crystal; space group; method; remark; result
GaMg₃La₄; R-3m; MACE-MPA-0 (machine-learned potential); without LO-TO splitting; highest Γ-point phonon frequency 196 1/cm
Ca4SnAs; P4/mmm; PBEsol; -; "c33 79.37 GPa; c44 16.34 GPa; free-carrier plasma energy averaged over all directions 2.356 eV; basal-plane Drude plasma energy ħω_p 2.213 eV; ω_p ∥ c 2.618 eV; ρ_0λ averaged over transport directions 32.85 10⁻¹⁶ Ω m²"